At the RPBE//rev-vdW-DF2 level, Al(CH3)2Cl* + ZrI4* → Al(CH3)2ClI* + ZrI3* on the Al-terminated (110) surface of D0₂₃ ZrAl3 (remark: this method puts whole depositions too far uphill) shows a reaction energy (each species adsorbed separately) of 0.21 eV. At the TASK on r2SCAN geometries level, AlP (F-43m) with Cd replacing 3.12% of the Al atoms (7.6×10²⁰ cm⁻³) (periodic dopants in charge state q = 0, undoped lattice parameters from r2SCAN, w/o SOC) (remark: not checked against measurements) shows a Fermi level below the valence band edge (undoped host with as many holes in rigid bands) of 0.132 eV and a density of states at the Fermi level (undoped host with as many holes in rigid bands) of 8.3e+21 per eV per cm³. At the PBEsol level, the band of the Si-O stretch of OH bonded to Hf and Si (one mode per cell) at the reacting site after the step O-HfCl3* + O → O-HfOCl2* + Cl (earlier: HfCl4 binds at O-H and loses Cl as HCl) on (101) surface of α-cristobalite SiO2 with 4.9 Q³ silanols/nm² (A_cell = 1.6 nm²) (remark: the product may have lower forms) shows a mean length of the stretching bonds of 1.696 Å. At the harmonic transition-state theory on rev-vdW-DF2 level, the reaction Si2H6* → 2 SiH3* on Si-terminated tetragonal WSi2(112) precovered with 9.6 CO per nm² (lateral cell area: 1.24 nm²) (remark: this method missed its lab check on clean surfaces' barriers; the surface itself rearranges; the layer rearranges into a lower form than its reference; an adsorbed state may be short-lived; the layer has a lower arrangement that the search missed; the saddle has no imaginary mode on a rigid slab; counts from the reactant's rearranged layer; the top may be too high, as its layer is in a higher form than the reactant's; the search may have missed a lower arrangement of the layer; may include a further rebuilding of the surface; the layer is metastable; DFT didn't follow the whole path) shows a log10 of the forward rate constant in s⁻¹ (200 °C) of -9.2, a log10 of the forward rate constant in s⁻¹ (300 °C) of -5.7 and a log10 of the forward rate constant in s⁻¹ (400 °C) of -3.3. At the r2SCAN+rVV10 level, the band of the Mo-O stretch of O bonded to Hf and Mo (one mode per cell) at the reacting site after the step O-H* + MoO2Cl2 → O-MoO2Cl* + HCl on hydroxylated monoclinic HfO2(001), with 7.6 bridging OH per nm² (1.1 nm² cell) (remark: the product may have lower forms) shows a mean length of the stretching bonds of 1.749 Å and a Cartesian force constant between the bond's two atoms (along the bond) of 35.1 eV/Å². According to RPBE on rescaled r2SCAN geometries, one chlorine atom introduced into the amorphous W36Si14N50 structure (in one cell, at the most stable site, with nearby atoms W 2.51, N 2.67, N 2.69, W 2.72, N 2.82 Å away, without zero-point energy) (remark: not checked against measurements; a cell of the glass isn't fully settled; a learned potential made the glass) has a solution energy at the most stable site (per atom, from Cl2 gas) of -0.38 eV. At the HSE06 ΔSCF on r2SCAN geometries level, Bi_Ge-P_Ge in diamond-cubic Ge [Fd-3m] (at the measured lattice, charge 0, atom: P with 3 Ge at 2.36 Å, part of the defect) (remark: such values missed their lab check, which had only other elements; one k-point can split like atoms by about 0.3 eV) shows a core-level P 2p binding-energy shift (relative to P on Ge's site at charge +1) of -1.38 eV. According to PBEsol, the band of the N-H stretch of hydrogen-bonded NH bonded to two Si (one mode per cell) at the reacting site after the step O-H* + HfCl4 → O-HfCl3* + HCl on β-Si3N4(0001) functionalized with OH at 6.0/nm² and NH at 6.0/nm² (A_cell = 1.5 nm²) (remark: not checked against measurements; the product may have lower forms) has an infrared intensity (per cell, field normal to the surface) of 21 km/mol. At the ωB97M-V with measured sublimation enthalpies and rev-vdW-DF2's formation energy of the solid level, the reaction Co(iPr-dad)2(g) + 2 SiH4(g) → CoSi2(s) + 2 iPr-dad(g) + 4 H2(g) (iPr-dad: 1,4-diisopropyl-1,4-diazabutadiene) (remark: this method missed its lab check) shows a reaction enthalpy at 298 K of -1.30 eV. At the r2SCAN level, a Ga atom (bonded to 4 O; 1.99 Å from the defect) at an O vacancy (charge 0; the missing O was bonded to 2 In and 1 Ga; nearest metals In at 1.7 Å, In at 1.9 Å, Ga at 2.0 Å, In at 3.6 Å and In at 3.8 Å) in amorphous In-Ga oxide (In:Ga = 2:1) (remark: not checked against measurements; a learned potential made the glass; with the core hole its sign may differ) shows an initial-state Ga 1s binding-energy shift (relative to its element's mean in the defect-free film) of -0.09 eV and an initial-state Ga 1s binding-energy shift (relative to the same atom without the defect) of 0.18 eV. At the r2SCAN+rVV10 on rescaled r2SCAN geometries level, O bound to the V vacancy in AlV2C [P63/mmc] (oxygen with 3 Al and 1 V in its coordination shell) (remark: not checked against measurements) shows a binding energy of interstitial O to the vacancy (positive if they attract, without zero-point energy) of 0.38 eV and a binding energy of interstitial O to the vacancy (positive if they attract, with zero-point energy from r2SCAN) of 0.38 eV. At the LDA level, perovskite CaTiO3 with 1 Ga for Ti and 1 Ta for Ti in 8 formula units (lowest arrangement found, stress-free, space group P1, pseudocubic axes a ≤ b ≤ c) (remark: not checked against measurements) shows a lattice constant a of 3.769 Å, a lattice constant b of 3.785 Å, a lattice constant c of 3.786 Å, a volume per formula unit of 53.99 Å³, a mean bond angle at the anions that join octahedra of 152.4 degrees and a largest deviation of a cell angle from 90° of 1.3 degrees.